Within r2SCAN, orthorhombic Cu2ZnSiS2Se2 (No. 42) is found to have a lattice parameter a of 7.535 Å, a b of 7.655 Å and a unit-cell edge length c of 10.79 Å.